Computed values

Crystal & Symmetry & Case & Method & Remark & Result \\
\hline
Au$_2$TeS & Cm & - & r2SCAN+rVV10 & - & E$_{exf}$ 28.3 meV/Å^2; exfoliation energy per atom 170 meV per atom; work function difference ΔΦ between the two faces of the monolayer 0.96 eV; out-of-plane distance between a layer's outermost nuclei 2.76 angstrom \\
Ba$_2$RuO$_2$Se$_2$ & C2/m & (001) surface plane, top layer BaSe, then O, from the bulk band edges & r2SCAN & - & electron affinity (EA) 2.4 eV \\
SrSn2Cl6·5H2O & C2/c & Er on Sn's site & r2SCAN+rVV10 with HSE06 band edges & 4f levels left out & (+/-) defect level above the top of the valence band 3.25 eV; (+/-) defect level below the bottom of the conduction band 1.58 eV \\
Cu$_2$HgSiSeS$_3$ & Cm & (110) surface plane, top layer half a layer of Hg, then Se and, on the other side, top layer half a layer of Hg, then S & r2SCAN & - & average surface energy of the two slab faces 0.42 J m⁻²; mean tensile surface stress τ (in-plane average) -0.1 N/m \\
BaTi$_4$O$_9$ & Pmmn & barium diffusing interstitially, ion charge: 2, path: the easiest & HSE06 on a learned potential's paths & - & migration barrier E$_m$ 3.28 eV \\
luzonite-type In$_3$GaAs$_4$ & P$\bar{4}$3m & indium vacancy ($\mathrm{V_{In}}$) diffusion, ion charge: 3, path: the easiest & HSE06 on a learned potential's paths & - & migration barrier E$_m$ 1.67 eV \\
K3VO3S & P21/m & O vacancy, site 4f at 0.05 0.52 0.24 & HSE06 & - & (+/0) defect level above the top of the valence band 2.31 eV; (+/0) defect level below the bottom of the conduction band 2.03 eV \\
corundum-type Mg$_4$Ta$_2$O$_9$ & - & oxygen self-interstitial & r2SCAN with HSE06 band edges & further charges may be stable & N$_{unpaired}$ (q = +1) 1; N$_{unpaired}$ (q = 0) 0.00; N$_{unpaired}$ (q = -2) 0.00 \\